[BLYP] B20 MnSi (P213), (001) surface, 6.7 Å film: magnetic moment = 0.84 μB per atom